Calculated properties

r2SCAN+rVV10 predicts that the reaction C8H11O2Si* + H* → C6H6 + C2H6O2Si* at a full inhibitor layer of trimethoxy(phenyl)silane (bound by SiPh(OMe)3 + H* → SiC8H11O2* + CH4O; 2.5 per nm²) on OH-terminated amorphous HfO$_2$ (6.7 OH nm⁻²) (1.19 nm² surface unit cell) (remark: one patch of a glass that a learned potential made; other bonds change too) has a Bader partial charge on the reacting O atom in the transition-state structure of -1.38 e, a Bader partial charge on the reacting H atom in the transition-state structure of 0.42 e, a Bader partial charge on the reacting Si atom in the transition-state structure of 3.25 e and a Bader partial charge on the reacting C atom in the transition-state structure of -0.61 e.